DFT results

When MnWSb$_2$ in P-3m1, trigonal (in the VWSb$_2$ lattice) is calculated with LAK (remark: doubtful), the spin polarization near E$_F$ is 15.48 %. We ran PBE+U on Na$_4$Ag$_2$Fe$_3$O$_6$ in C2/c, monoclinic and found that its largest local spin magnetic moment μ$_{spin}$ is 3.680 μ_B. We ran GGA-PBE on ZrTaC2 in Pmm2 (-0.5% biaxial strain in the (010) plane) and found that its largest Ta–ligand distance in the first coordination shell is 2.287 Å and its lattice strain perpendicular to the (010) planes is 0.274 %. When aluminum nitride (AlN) ((0001) biaxial strain, ε$_∥$ = +2%, ε$_⊥$ = 0) is calculated with GGA-PBE, the energy relative to the unstrained structure is 12.58 meV per atom and the average in-plane stress (tensile positive) is 9.155 GPa. We ran GGA-PBEsol on ordered AlP$_{0.6}$As$_{0.4}$ in Imm2, orthorhombic (remark: doubtful) and found that its direction-averaged optical dielectric constant is 8.773 and its static refractive index n(0) averaged over directions is 2.962. We ran r²SCAN on ordered TaAs$_{0.5}$P$_{0.5}$ in Imm2, orthorhombic and found that its enthalpy of formation is -0.81 eV atom⁻¹. We ran GGA-PBEsol on ordered LiTa$_{0.5}$Nb$_{0.5}$O$_3$ in Fm-3m, cubic (P = 2.5 GPa) (remark: doubtful) and found that its conduction-band effective mass is 0.39 m_0. We ran GGA-PBEsol on GaAlO$_3$ in Cm, monoclinic (+2% uniaxial strain parallel to [001]) and found that its unit-cell parameter a is 11.93 Å, its b is 2.983 Å, its lattice parameter c is 5.837 Å, its density is 4.777 g cm⁻³, its avg. NN distance r$_{NN}$ is 1.833 Å and its d$_{min}$(Ga–first shell) is 1.824 Å. We ran PET-OMAD-S (machine-learned potential) on ZrTiVN$_3$ in P-3m1, trigonal (33% unlike-species pairs, P-3m1 ordering) and found that its bulk modulus is 263 GPa. When ordered Hf$_{0.5}$Zr$_{0.5}$SnO$_4$ in Pm, monoclinic is calculated with GGA-PBEsol, the enthalpy of formation is -2.45 eV atom⁻¹. When WTeO6 in P4/mmm is calculated with r²SCAN, the computed band gap E$_g$ is 0.00 eV. When ordered W$_{0.5}$Mo$_{0.5}$ in Cmmm, orthorhombic is calculated with SevenNet-l3i5 (machine-learned potential), the mean atomic volume is 16.1 Å3/atom.